[r2SCAN] Sc2MoGe2 [P4/mbm]: electrons per atom (filled shells, Sc 3d) = 1.9, band centre from the Fermi level (filled shells, Sc 3d) = -1.90 eV, electrons per atom (filled shells, Mo 4d) = 5.3, band centre from the Fermi level (filled shells, Mo 4d) = -1.65 eV, electrons per atom (filled shells, Ge 4s) = 1.3, band centre from the Fermi level (filled shells, Ge 4s) = -8.96 eV
[r2SCAN+rVV10] C2H6S2 [P21/c]: electron mass (at 7° from c) = 1.4 m_e, electron mass (along b) = 3.2 m_e, electron mass (at 7° from the normal to the bc plane) = 3.5 m_e
[r2SCAN+rVV10] AsCaSe3 [P21/c]: electrons per atom (filled shells, As 4s) = 1.5, band centre from the valence band top (filled shells, As 4s) = -12.09 eV, electrons per atom (filled shells, As 4p) = 3.0, electrons per atom (filled shells, Se 4p) = 4.7, band centre from the valence band top (filled shells, Se 4p) = -1.91 eV
[r2SCAN+rVV10] C6H2Br2Cl3NO [P21/c]: field gradient Vzz (O) = -16.1 ×10²¹ V/m², field gradient's asymmetry (O) = 0.01, quadrupole coupling size (O) = 9.99 MHz, highest NQR line (O) = 3.00 MHz, field gradient Vzz (N) = -5.02 ×10²¹ V/m², field gradient's asymmetry (N) = 0.51
[r2SCAN] FeRuV6 [Cmmm]: unscreened plasma energy of free electrons = 4.90 eV, least unscreened plasma energy over polarisations = 4.77 eV, lowest plasmon = 10.69 eV, plasmonic quality −ε1/ε2 at 633 nm = 0.16, sunlight absorbed by an opaque piece = 34 %, daylight through a 10 nm film = 14 %
[r2SCAN+rVV10] C24H14F12N4O8Rh2 [P-1]: field gradient Vzz (Rh) = -13.4 ×10²¹ V/m², field gradient's asymmetry (Rh) = 0.35
[r2SCAN] AlCrTa6 [Pm-3]: unscreened plasma energy of free electrons = 3.44 eV, lowest plasmon = 20.73 eV, plasmonic quality −ε1/ε2 at 633 nm = 0.33, sunlight absorbed by an opaque piece = 35 %, daylight through a 10 nm film = 17 %, mean interband ε2 from 800 to 2500 nm = 54
[r2SCAN] AsCdInO5 [C2/c]: nearest neighbours (As–O) = 1.69 Å, nearest neighbours (In–O) = 2.02 Å, nearest neighbours (Cd–O) = 2.09 Å
[r2SCAN] IrRu5W2 [Amm2] (remark: metallic, and in good metals electrons carry most of the heat): electronic thermal conductivity by Wiedemann Franz at 300 K = 36 W/(m K), bulk over shear modulus = 1.76, longitudinal sound speed = 6.20 km/s, transverse sound speed = 3.53 km/s, mean sound speed = 3.92 km/s, Debye temperature = 483 K, minimum lattice thermal conductivity = 1.3 W/(m K)
[r2SCAN] NiPd2Sb2 [Ibam]: nearest neighbours (Ni–Sb) = 2.52 Å, nearest neighbours (Pd–Sb) = 2.68 Å
[r2SCAN+rVV10] SSeTi [P21/m]: plasma frequency = 0.93 eV, rms Fermi velocity = 3.00 ×10⁵ m/s, resistivity times mean free path = 199 ×10⁻¹⁶ Ω m², lowest plasma frequency = 0.35 eV, highest plasma frequency = 1.18 eV, resistivity times mean free path along best axis = 142 ×10⁻¹⁶ Ω m²
[r2SCAN shifted to the HSE06 gap] gamma-N4Sn3: direct absorption at 589 nm = 0.31 per μm, efficiency of an ideal solar cell 0.5 μm thick by direct absorption = 13.8 %
[HSE06] MnMoF6 [P-1]: sizes of the largest moments within atomic spheres (Mn) = 4.22 μB, sizes of the largest moments within atomic spheres (Mo) = 1.10 μB
[r2SCAN] Ba2CaCrN4 [Pmmn]: distance to the next valence band = 0.24 eV
[r2SCAN] Mg3Pd12Sn [P4/mmm]: absorption of a small sphere in water (400 to 700 nm) = 16 μm²/μm³, absorption of a small sphere in water (700 to 1350 nm) = 5.0 μm²/μm³
[r2SCAN] CFe2Sc2Si2 [C2/m]: electrons per atom (filled shells, Sc 3d) = 1.9, band centre from the Fermi level (filled shells, Sc 3d) = -2.45 eV, electrons per atom (filled shells, Fe 3d) = 7.0, band centre from the Fermi level (filled shells, Fe 3d) = -2.23 eV, electrons per atom (filled shells, Si 3p) = 3.1, band centre from the Fermi level (filled shells, Si 3p) = -3.52 eV